* ZrRu2 [P63/mmc], (10-10) surface, 8.9 Å film: r²SCAN (remark: doubtful: it includes the strain energy of another functional's geometry) γ_surf 2.61 J/m2